Simulation summary

## Rb2HgSe2 (space group C2/m)
r2SCAN+rVV10 results
surface energy weighted by Wulff facet area fractions: 0.19 J/m^2
relative area of the most exposed facet family in the Wulff construction: 59 %
flatness of the crystal's equilibrium form: 1.2
elongation of the equilibrium morphology: 1.01
formation energy E$_{f}$ of 5 nm NPs: -0.909 eV atom⁻¹